[r²SCAN] Cu3Ti2V (space group P3m1, no. 156), under 6 GPa pressure: average volume per atom = 13.0 Å3/atom
[LDA] LiNbO3-type MgO3Si (remark: doubtful: it includes the strain energy of another functional's geometry): formation energy per atom = -3.05 eV per atom; vs experimental value: MgO3Si (enstatite, Pbca): formation enthalpy -1549 kJ/mol (298 K)
[HSE06@PBE] Al3BGa2N6 (space group P31m, no. 157), ε_biax = +2% in the (0001) plane: computed smallest direct gap = 4.347 eV
[PET-OMAD-S (machine-learned potential)] AlGaNP (space group P3m1, no. 156): K0 = 110 GPa
[B3LYP] Al3AsGa2P4 (space group R3m, no. 160): computed smallest direct gap = 2.856 eV
[PBE+D3] trigonal Se (space group P3_221, no. 154), ε_biax = +1.2% in the (11-20) plane: E_strain = 0.998 meV/atom, mean in-plane stress (negative in compression) = 0.730 GPa
[MS2] Ge6STe5 (space group P1, no. 1) (remark: doubtful: it includes the strain energy of another functional's geometry): formation energy per atom = -0.09 eV per atom
[PBE+U] Ca2FeO4Rb2 (space group C2/m, no. 12): magnetic moment = 0.44 μB/atom
[PBE+rVV10L] MnNiP (space group P-62m, no. 189), ε_biax = +0.8% in the (0001) plane: electronic DOS in a window of about ±0.2 eV centered on the Fermi energy = 0.680 states/eV per atom, spin polarization ratio near the Fermi energy = -57.01 %, maximum spin magnetic moment on a single atom = 2.436 Bohr magnetons
[PBE+D3(BJ)] MoS2Se6W3 (space group Pm, no. 6), uniaxial strain ε = -1.5% along [010]: average volume per atom = 19.1 Å3/atom
[EAM (force field)] hcp Pt (space group P63/mmc), +1.5% biaxial strain in the (0001) plane (remark: without LO-TO splitting): ω_max(Γ) = 142 1/cm
[r²SCAN] CdGeLa2 (space group Amm2, no. 38): computed Eg = 0.00 eV
[HSE06@PBE] GeO6SnZn2 (space group R3, no. 146), ε_biax = -0.8% in the (0001) plane: computed smallest direct gap = 3.317 eV
[PET-OMat-S (machine-learned potential)] CoCuAl2 (space group P4/mmm): lowest ω_opt(Γ) (< 0 if imaginary) = 148.4 1/cm
[PBE] Ge3N8Si3 (space group C2, no. 5): average volume per atom = 10.7 Å3/atom
[PBE] WP (space group P63mc): electronic DOS in a window of about ±0.2 eV centered on the Fermi energy = 0.656 states/eV per atom